Computed values

formula & symmetry & case & theory & remark & result \\
\hline
CuIn3Se5 & C2221 & - & hybrid DFT (HSE06) & - & average volume per atom 27.5 A^3/atom \\
Sc$_2$GeO$_5$ & C2/c & - & DFT (r2SCAN) & - & bulk modulus B$_0$ 154 GPa \\
Li$_2$TiN$_2$ & P$\bar{3}$m1 & - & derived from HSE06, and from the study of doping limits (r²SCAN, against HSE06's band edges) & - & width of the Fermi-level window between the doping limits 0.78 eV \\
HfTa$_2$C$_3$ & Immm & - & DFT (r2SCAN) & - & elongation of the Wulff shape 1.01; flatness of the equilibrium crystal habit 1; average surface energy of the equilibrium crystal shape 1.79 J/m2; formation energy of a 5 nm nanoparticle -0.656 eV atom⁻¹; sphericity of the Wulff shape 0.81 \\
CuBe$_2$GaSe$_4$ & I$\bar{4}$2m & - & r²SCAN+rVV10 & - & elongation of the Wulff shape 1.01; flatness of the equilibrium crystal habit 1; fraction of the Wulff shape covered by the predominant {hkl} family 64 %; average surface energy of the equilibrium crystal shape 0.63 J/m2; formation energy of a 5 nm nanoparticle -0.627 eV atom⁻¹; sphericity of the Wulff shape 0.91 \\
La$_3$RhO$_6$ & R$\bar{3}$ & - & DFT (r2SCAN) & - & bulk modulus B$_0$ 126 GPa \\
LaAl$_3$O$_6$ & C2/c & Cl atom occupying an O lattice site & the study of a defect in HSE06 (with r²SCAN's lattice and size correction) & - & E$_C$ − E$_D$ (HSE06) 0.86 eV; acceptor transition level of the defect above the valence band maximum (HSE06) 4.85 eV; deepest defect level from the nearest band edge (HSE06) 0.86 eV \\
BaFe$_2$Si$_2$ & I4/mmm & - & DFT (r2SCAN) & - & magnetization M 0.00 μB/atom \\
BaAu$_2$SnS$_4$ & C222$_1$ & - & G0W0 from r²SCAN (with r²SCAN's spin-orbit coupling added) & - & calculated difference between the direct and fundamental band gaps (G0W0+SOC) 0.38 eV \\
BiInTeO$_6$ & P$\bar{3}$1c & - & hybrid DFT (HSE06) & - & calculated bandgap energy 3.34 eV \\
Ag$_2$MgO$_4$ & I4$_1$/amd & - & r²SCAN+U+rVV10 & - & rigidity modulus 28 GPa; Young's modulus E 76 GPa \\
Au8(AsO4)7(PO4) & C2 & - & DFT (r2SCAN) & - & crystallographic density D$_x$ 6.00 g/cc; energy above the lowest-energy combination of other phases 1 meV atom⁻¹; energy of cohesion 3.79 eV atom⁻¹ \\
Sc$_{10}$As$_3$Se$_3$ & P$\bar{6}$2m & - & DFT (r2SCAN) & - & elongation of the Wulff shape 1; flatness of the equilibrium crystal habit 1.01; fraction of the Wulff shape covered by the predominant {hkl} family 48 %; average surface energy of the equilibrium crystal shape 0.97 J/m2; formation energy of a 5 nm nanoparticle -1.072 eV atom⁻¹; sphericity of the Wulff shape 0.94 \\
MnFeB & C2/m & - & DFT (r2SCAN) & - & rigidity modulus 135 GPa; Young's modulus E 324 GPa \\
Mg7CdZn8Si16As32 & I-4 & gap: own, wavelength: 589, thickness: 500 & r²SCAN with independent particles and r²SCANh's gap & - & polarization-dependent absorption edge shift 0.16 eV; absorption coefficient at 589 nm 0.45 per μm; maximum theoretical power conversion efficiency (PCE) of a solar absorber layer 500 nm thick 16.7 %; IPA optical dielectric constant 9.41 \\
Ba$_9$Ca$_{17}$PdO$_{27}$ & Cm & no spin & r²SCAN0 & - & crystallographic density D$_x$ 4.79 g/cc \\
PrAgOSe & P4/nmm & - & hybrid DFT (HSE06) & 4f levels left out & calculated min. direct gap 2.06 eV; calculated band gap with SOC 1.96 eV \\
chalcopyrite CuAlTe$_2$ & - & - & DFT (r2SCAN) & - & rigidity modulus 27 GPa; Young's modulus E 71 GPa \\
α-Ga$_4$GeO$_8$ & - & - & r²SCAN+rVV10 & - & enthalpy of formation -2.08 eV atom⁻¹ \\
Mg$_{15}$Cd$_9$Te$_8$Se$_{16}$ & P1 & no spin & HSEsol & - & calculated bandgap energy 2.65 eV \\
Sc4Co3Cu & P4/mmm & - & DFT (r2SCAN) & - & crystallographic density D$_x$ 5.47 g/cc; energy above the lowest-energy combination of other phases -1 meV atom⁻¹; energy of cohesion 4.57 eV atom⁻¹; Fermi-level density of states 0.46 per eV per atom \\
BiSbO$_4$ & P2$_1$/c & - & hybrid DFT (HSE06) & - & calculated min. direct gap 4.28 eV \\
Ba$_8$PbZn$_{15}$O$_{24}$ & Fmm2 & - & evGW0 & - & calculated bandgap energy 3.02 eV \\
AlB2-type NbB$_2$(10$\bar{1}$1) surface & P6/mmm & - & RPBE & - & RPBE adsorption energy of H -0.19 eV; ΔE_OH* (RPBE) -0.28 eV; H adsorption energy minus OH adsorption energy (RPBE) 0.09 eV \\
YCu$_2$Ge$_2$ & I4/mmm & - & DFT (r2SCAN) & - & rigidity modulus 62 GPa; Young's modulus E 156 GPa \\
ZrIrZn & Cmcm & - & DFT (r2SCAN) & - & magnetization M 0.00 μB/atom \\
AgCuHgSiS$_4$ & Pc & - & hybrid DFT (HSE06) & - & calculated min. direct gap 1.61 eV; calculated band gap with SOC 1.61 eV \\
MgMnTi$_2$O$_6$ & R3 & - & r²SCAN+U+rVV10 & - & average volume per atom 10.5 A^3/atom \\
BaPdIn & Pbcm & - & DFT (r2SCAN) & - & crystallographic density D$_x$ 7.12 g/cc; energy above the lowest-energy combination of other phases 37 meV atom⁻¹; energy of cohesion 3.50 eV atom⁻¹; Fermi-level density of states 0.52 per eV per atom \\
Ba$_3$Zn$_5$ & P6$_3$/mmc & - & r²SCAN+rVV10 & - & magnetization M 0.00 μB/atom \\
Zn$_7$Si$_9$Sb$_{16}$ & P$\bar{4}$ & - & DFT (r2SCAN) & - & crystallographic density D$_x$ 4.98 g/cc; energy above the lowest-energy combination of other phases 111 meV atom⁻¹; energy of cohesion 2.86 eV atom⁻¹; Fermi-level density of states 0.17 per eV per atom \\
SrRhSb & Pnma & - & r²SCAN+rVV10 & - & bulk modulus B$_0$ 84 GPa \\